DFT results

PBE+D3(BJ) predicts that the rhombohedral ordered Ga0.25Al0.75P0.25As0.75(11-20) surface in R3m (10.0 Å thin film) has an ionisation energy of 5.2 eV.
revPBE gives the monoclinic potassium hydrosulfide(010) surface in P21/m (12.2 Å thin film) an ionisation energy of 4.8 eV.
PBE predicts that a sheet of In2GaS3 (remark: doubtful) has an ionisation energy of 6.2 eV.
PBEsol predicts that the tetragonal hafnium silicon selenide(100) surface in P4/nmm (7.1 Å thin film) has an ionisation energy of 5.0 eV.
rev-vdW-DF2 gives the ThCr2Si2-type BaCu2S2(100) surface (3.9 Å thin film) an ionisation energy of 2.4 eV.
PBEsol predicts that the corundum-type indium oxide(0001) surface in R-3c (7.3 Å thin film) has an ionisation energy of 6.8 eV. When In2O3 (Ia-3) is measured, the ionisation energy is 8.15 eV.
LDA predicts that a sheet of trigonal Zn2NCl in P3m1 (layer number N = 1) (remark: doubtful) has an ionisation energy of 4.4 eV.
LDA predicts that the monoclinic Ga6PAs5(010) surface in Cm (18.2 Å thin film) has an ionisation energy of 5.0 eV.
LDA predicts that the (010) surface of Cd2SnO4 in Pbam (10.0 Å film) has an ionisation energy of 6.3 eV.
LDA predicts that the (11-20) surface of KTiSe2 in R3m (3.7 Å film) has an ionisation energy of 3.6 eV.
r2SCAN+D3(BJ) gives the orthorhombic ZnBi(010) surface in Pbca (7.9 Å thin film) an ionisation energy of 4.4 eV.
PBE predicts that the (11-20) surface of GaAl2PAs2 in P3m1 (4.0 Å film) has an ionisation energy of 5.6 eV.
LDA gives the orthorhombic ordered Sn0.5Si0.5O2(110) surface in C2221 (15.8 Å thin film) an ionisation energy of 8.6 eV.
PBE gives the trigonal germanium disulfide(10-11) surface in P3221 (8.0 Å thin film) an ionisation energy of 6.0 eV.
LDA+U gives a sheet of ZnBi2Se4 in R-3m (1 layer) an ionisation energy of 5.8 eV.
TPSS predicts that the monoclinic PtPdSe2S2(001) surface in P21/c (5.6 Å thin film) has an ionisation energy of 5.1 eV.
PBE0@PBE predicts that the wurtzite gallium arsenide(11-20) surface (10.2 Å thin film) has an ionisation energy of 5.8 eV. In the lab, GaAs (F-43m) shows an ionisation energy of 5.5 eV (photoemission threshold).
HSEsol predicts that a sheet of tungsten ditelluride has an ionisation energy of 5.1 eV.
PBEsol gives the rhombohedral ordered Ga0.5Al0.5P0.5Sb0.5(11-20) surface in R3m (8.2 Å thin film) an ionisation energy of 5.0 eV.
PBE+D3(BJ) gives a sheet of t-barium tetrafluorostannate (2-layer slab) an ionisation energy of 5.6 eV.
PBEsol predicts that the (001) facet of low cristobalite (silica) (7.0 Å thin film) has an ionisation energy of 8.1 eV. Measurements on SiO2 (amorphous) find an ionisation energy of 9.4 eV.
PBEsol+D3(BJ) predicts that the (11-20) surface of HgGeNAs in P3m1 (3.9 Å film) has an ionisation energy of 5.2 eV.
HSE06+D3(BJ) gives the (11-20) surface of GaAlP2 in P3m1 (9.6 Å film) an ionisation energy of 6.1 eV.
PBE0@PBE gives the delta-H4NBr(110) surface (14.0 Å thin film) an ionisation energy of 6.8 eV.
HSE06@PBE gives the (10-11) surface of α-Ga2O3 in R-3c (8.4 Å film) an ionisation energy of 8.7 eV.
WC predicts that the CuPt-ordered GaP0.5As0.5(11-20) surface (8.0 Å thin film) has an ionisation energy of 5.2 eV.
PBE gives the Fe2P-type barium chloride(10-10) surface (20.8 Å thin film) an ionisation energy of 6.8 eV.
PBE gives the (11-20) surface of MgSnN2 in P3m1 (6.9 Å film) an ionisation energy of 5.1 eV.
PBEsol predicts that Pb substituting for Tl in a sheet of TlGeF3 (1 in 4) (remark: doubtful) has an ionisation energy of 3.8 eV.
PBEsol predicts that the tetragonal titanium disulfide(110) surface in I-42d (9.5 Å thin film) has an ionisation energy of 6.5 eV.
PBE gives the trigonal lanthanum yttrium oxide(11-20) surface in P3m1 (7.6 Å thin film) an ionisation energy of 4.2 eV.
PBEsol gives the (11-20) surface of Ga2NAs in R3m (3.6 Å film) an ionisation energy of 5.5 eV.